Within B3LYP-D4/C-PCM, the second intermediate in the aqueous cleavage of the Si-Si bond of SiH2-Si on an edge of a ten-atom cage cut from silicon and capped with H, as on a (100) face (a cluster model of silicon) by HF2⁻ (3 further explicit waters, etchant at 1 mol/L, associative path; at this point: with the bond broken and a new group on the center) is found to have a Si-Si distance (bond to the leaving group) of 3.516 Å, a Si-F distance (new bond) of 1.661 Å and an angle between the new bond and the bond to the leaving group of 165 degrees.

Within B3LYP-D4/C-PCM, the second intermediate in the aqueous oxidation of the Si-Si bond of Si(OH)3-SiH3 (a cluster model of silicon) by H2O2 (3 further explicit waters, etchant at 1 mol/L, multistep oxidation; at this point: adduct) is found to have a Si-Si distance (bond to the leaving group) of 2.351 Å.

the third transition state in the aqueous cleavage of the Si-Si bond of SiH2(OH)-SiH3 (a cluster model of silicon) by OH⁻ (3 further explicit waters, etchant at 1 mol/L, associative path; at this point: H transfer) was studied in B3LYP-D4/C-PCM, where its Si-Si distance (bond to the leaving group) equals 4.008 Å and its magnitude of the imaginary frequency equals 1053 cm-1.

Within B3LYP-D4/C-PCM, the intermediate in the aqueous cleavage of the Si-Si bond of SiH2(SiH3)-SiH3 (a cluster model of silicon) by HF with acetic acid (3 further explicit waters, etchant at 1 mol/L, its parts already together, associative path; at this point: adduct) is found to have a Si-Si distance (bond to the leaving group) of 2.456 Å, a Si-F distance (new bond) of 1.931 Å and an angle between the new bond and the bond to the leaving group of 177 degrees.